DFT results

Crystal, Space group, lab value, Functional, K0 [GPa]
Sc2VAsO8, I-4m2, -, HSE06, 162
TiNi₂Si₂, "I4/mmm, No. 139", -, HSE12, 188
Fe₄Co₆Ni₅Pd, "P1, No. 1", -, MACE-MPA-0 (machine-learned potential), 176
HfZrTi₃N₅, "R3m, No. 160", -, MACE-MPA-0 (machine-learned potential), 261
In₂Ga₃As₄Sb, "I4̄m2, No. 119", -, PET-MAD-S 1.6+D3(BJ) (machine-learned potential), 59
MgZnSc4Se8, F-43m, -, PBEsol, 65
B₄PAsBiSb, "Pm, No. 6", -, PET-OMAD-S (machine-learned potential), 115
Cs₂La₂SSe₃, "P3m1, No. 156", -, PET-OMat-S (machine-learned potential), 31
Sc3Zn4Si2, P-62m, -, HSE06, 98
GeS₂, "P4₂/nmc, No. 137", GeS2 (amorphous): bulk modulus 13.5 GPa, MACE-MPA-0+D3(BJ) (machine-learned potential), 18
Nb₅WMn₄, "P4/mmm, No. 123", -, SevenNet-0 (machine-learned potential), 227
Nb₄CoPtAl₆, "P3̄m1, No. 164", -, MACE-MPA-0 (machine-learned potential), 165